Computed values

Calculations on the reaction Si2Cl6* → 2 SiCl3* on Ni/Si-terminated NiSi(111) precovered with 7.8 Ni per nm² (1.16 nm² cell) with RPBE//rev-vdW-DF2 (remark: the path may rise further; only an estimate, as no saddle converged) yield an E_TS relative to the gas-phase reactant of 0.56 eV. With r2SCAN+rVV10, we obtain for the band of the Mo-Cl stretch of Cl bonded to Mo (one mode per cell) at the reacting site before the step MoO2Cl* → MoO2* + Cl* (earlier: MoO2Cl2 dissociates at its bond to Cl) on clean Ge(100)-p(2×2) with buckled dimers (1.3 nm² supercell) a mean length of the bonds involved in the stretch of 2.260 angstrom and an interatomic force constant along the bond axis, from the Cartesian Hessian of 14.1 eV/Å². With r2SCAN+rVV10, we obtain for a C atom (in C2H6Al; bonded to 3 H and Al; one of 2 alike) of reacted AlMe3 (split into C2H6Al (on Si) and CH3 (on Si)) on unpassivated Si(111) surface in the 2×2 adatom–rest-atom structure (coverage 0.65 × 10¹⁴ cm⁻²) (remark: the real surface's full reconstruction is left out; other products may be lower) a smallest bonded C–H distance of 1.09 angstrom, a largest bond length d(C–H) of 1.10 angstrom, a C-Al bond distance of 1.97 angstrom and a height along the surface normal, measured from the adsorbate-free slab's topmost heavy atom of 2.1 angstrom. With PBEsol at r2SCAN's lattice, we obtain for a complex of F at the O position and Al at the Sc position in cubic Sc2O3 [Ia-3] (q = +1, point group C1) a smallest bond length r(Al–O) at the defect centre of 1.869 angstrom and an interatomic distance d_F–Sc from the defect F, averaged over 2 adjacent Sc atoms of 2.215 angstrom. Calculations on a Zn atom (bonded to 5 O; 3.37 Å from the defect) at interstitial H (charge -1; as H on metal; nearest metals Zn at 1.6 Å, Zn at 1.7 Å, Zn at 2.0 Å, Zn at 2.6 Å and Zn at 3.4 Å) in a-InZnO (In:Zn = 1:3) with r2SCAN (remark: such values missed their lab check; a learned potential made the glass; usually not the lowest form at this charge) yield a ⁶⁷Zn quadrupole coupling C_Q (eQV_zz/h) of 15.8 MHz and an asymmetry η_Q of the quadrupole coupling tensor of 0.06. Calculations on an anatase-type TiO2–HfO2 superlattice with (100) stacking (3/1 superlattice, fully relaxed, space group P21/m, axes of the ideal anatase cell) with r2SCAN+rVV10 (remark: this method missed its lab check) yield a polar soft-mode frequency ω_SM along a of 108 cm-1, a soft TO mode frequency for E ∥ b of 42 cm-1, a frequency of the soft mode polarized along c of 298 cm-1, a soft-mode fraction of the ionic dielectric tensor component ε_ion,aa of 0.59, a b-axis soft-mode contribution normalized to the b-axis ionic dielectric constant of 0.17 and a relative weight of the soft mode in the phonon part of the permittivity (E ∥ c) of 0.53. With r2SCAN ΔSCF on r2SCAN+rVV10 geometries, we obtain for a surface O atom (bonded to 2 Si, and to Zr of the adsorbate; 1.3 Å below the adsorbate-free surface's top heavy atom) beside reacted Zr(NMe2)4 (split into C6H18FN3Zr (with F from the slab, on O and Si) and C2H6N (on Si)) on α-cristobalite SiO2(101) with 4.9 F per nm² (coverage 0.61 per nm²) (remark: its lab check passed, but had no case like this; other products may be lower) a binding energy E_b of the oxygen 1s level with respect to the vacuum level of the surface without adsorbates (calibrated to one measured line) of 538.76 eV, an O 1s BE shift from the substrate signal of -0.22 eV, an initial-state contribution to the O 1s core-level shift relative to the substrate peak of 0.12 eV and a ΔBE_final(O 1s) vs. substrate peak of -0.34 eV. Calculations on a Si dangling bond (backed by three Si) with added O (charge -1; 0.1 Å into the amorphous HfO2 from the interface; nearest its centre are O at 0.8 Å, Si at 0.8 Å and Si at 2.5 Å) in a stack of HfO2 on (001) silicon with PBEsol on HSE06 geometries (remark: atoms' shifts narrowly missed their lab check; one small model of the interface) yield a change in initial-state Si 2p binding energy caused by the defect at one atom 4.1 Å from its centre of -0.13 eV, an initial-state ΔBE(Si 2p) due to the defect (single atom, lower ΔBE of 2 site types 4.3 Å from defect center) of -0.17 eV, a defect-induced initial-state Si 2p binding-energy shift for one atom 4.3 Å from the defect center (higher-valued of 2 site types at that distance) of -0.06 eV, a change in initial-state Si 2p binding energy caused by the defect at one atom 4.5 Å from its centre of -0.05 eV, a change in initial-state O 1s binding energy caused by the defect at one atom 4.6 Å from its centre of -0.33 eV and a change in initial-state O 1s binding energy caused by the defect at one atom 4.7 Å from its centre of -0.28 eV. Calculations on one impact of a neutral 50 eV Ar atom on hydroxylated monoclinic HfO2(-111), with 2.3 terminal OH, 2.3 bridging OH and 2.3 H2O per nm² (straight down the normal, aimed 1.16 Å off the H atom sitting 0.2 Å above the top and 1.18 Å off the O atom sitting 0.3 Å below the top, slab at 0 K) with r2SCAN molecular dynamics (remark: not checked against measurements; one trajectory, not a mean) yield an Ar reflection angle (from the surface normal) of 33 degrees and a total scattering angle of reflected Ar with respect to the incident beam direction of 147 degrees. Calculations on a Ga atom (bonded to 5 O; 2.70 Å from the defect) at an O vacancy holding two H (charge +2; as one H on metal and a hydroxyl; the missing O was bonded to 3 Ga; nearest metals Ga at 1.5 Å, Zn at 2.9 Å, Ga at 3.0 Å, Ga at 3.0 Å and Ga at 3.0 Å) in amorphous In-Ga-Zn oxide (In:Ga:Zn = 1:4:1) with r2SCAN (remark: not checked against measurements; a learned potential made the glass; includes a lasting rearrangement of the glass; without the cell's charged background, about 0.2 eV higher per unit of positive charge; with the core hole its sign may differ) yield a Ga 1s binding energy shift in the initial-state approximation, relative to the Ga mean in the pristine film of 0.17 eV and a change in the atom's initial-state Ga 1s binding energy on introducing the defect of 0.39 eV. With DD-RSH-CAM, we obtain for interstitial W in rhombohedral LaAlO3 (remark: a lower state may be missing; the guest may have taken a host atom's site; this method missed its lab check on levels) a ZPL (h⁺ capture at q = +4) of 3.29 eV, a relaxation energy E_rel (hole capture, initial charge +4) of 1.12 eV, an average phonon energy for hole capture in charge state +4 of 86 meV, a lower-bound estimate of the Huang–Rhys parameter S for hole trapping in charge state +4 of 13.1, a classical activation barrier to radiationless hole capture at a centre of charge +4 of 1.05 eV and a peak emission energy E_em for hole capture at charge +4 (if radiative) of 2.17 eV. With LAK on r2SCAN geometries, we obtain for an H atom (neighbours Ga at 1.66 Å (which has 3 O), Zn at 1.71 Å (2 O); nearest O at 2.83 and 2.92 Å) at an O vacancy holding one H (charge +1; as H on metal; the missing O was bonded to 2 Ga and 1 Zn; nearest metals Ga at 1.8 Å, Zn at 2.0 Å, Ga at 2.8 Å, Ga at 3.5 Å and Ga at 3.6 Å) in amorphous Ga-Zn oxide (Ga:Zn = 1:1) (remark: such values missed their lab check, which had only other elements; a learned potential made the glass) a ²H QCC (C_Q) of 0.086 MHz and an asymmetry η_Q of the quadrupole coupling tensor of 0.17.